Computed values

formula, space group, system, theory, remark, formation energy [eV]
La2Ag3CuAl4, P-4m2, "neutral Cu-on-Ag antisite (4-fold site), 40-atom cell, from the pure elements", vdW-DF, doubtful: it includes the strain energy of another functional's geometry, -0.3
La6NSe3S2, C2/m, "neutral La vacancy (site 2 of 2), 36-atom cell, from the pure elements", LDA, doubtful: it includes the strain energy of another functional's geometry, 3.0
CaLa2Cu2Al7, C2/m, "neutral Ca-on-La antisite (Ca_La), pure-element reservoirs, 36-atom supercell", AM05, doubtful: it includes the strain energy of another functional's geometry, 0.5
TaNbC2, P-1, "neutral H interstitial, 32-atom cell, from the pure elements", r2SCAN, -, 1.9
MgPb2S2Se, P3m1, "neutral vacant S site (Va_S) (next to 3 Mg and 3 Pb), pure-element reservoirs, 24-atom supercell", MACE-MPA-0 (machine-learned potential), -, 2.3
Mg2SnSiN4, P2221, "neutral vacant Si site (Va_Si), pure-element reservoirs, 32-atom supercell", r2SCAN, -, 11.1
MnPd3, P63/mmc, "neutral vacant Pd site (Va_Pd), 24-atom cell, Mn-rich growth conditions", HSE06, doubtful: it includes the strain energy of another functional's geometry, 0.6
Y2Pt4NiAl3, P-4m2, "neutral Pt vacancy (site 3 of 3), 30-atom cell, from the pure elements", PBEsol, -, 2.6